FeB-type HfSi(211) slab; r²SCAN; workfunction: 3.8 eV
cubic Laves phase HfMo2(211) slab; r²SCAN; workfunction: 3.9 eV
BaTi2Nb2O6(110) slab [P4/mmm]; r²SCAN; workfunction: 3.1 eV
AgCu2SbSe4(102) slab [I-42m]; r²SCAN; workfunction: 5.4 eV
Zr2Ga [I4/mcm], (111) surface; r²SCAN; workfunction: 3.8 eV
Pr3Cu4Si4(013) slab [Immm]; r²SCAN; workfunction: 3.2 eV
MgPd2Sn2(01-12) slab [P-3m1]; r²SCAN; workfunction: 4.4 eV
antiperovskite La3AlN [Pm-3m], (110) surface; r²SCAN; workfunction: 2.1 eV